Calculated properties

Task: estimate the result of a mean-field microkinetic model on optB88-vdW//rev-vdW-DF2 (worse than guessing on published processes) for thermal ALD of Cu on Cu(111) from Cu(hfac)2, then O3 (doses: 10 Pa for 2 s then 100 Pa for 10 s, with 5 s purges, hfac: hexafluoroacetylacetonate) (remark: this model missed its lab check; the growth of metal is probably false, as such processes give oxides; the precursor already loosens a ligand as it lands; the model has no sink for the precursor's carbon, so any that stays limits growth; saturation is unsure, as dense layers rebuild the surface; no growth of Cu, with solid CuO favoured; that may be false, as this functional puts deposition too far uphill).
Answer: net Cu GPC at 100 °C 0.00 atoms/nm²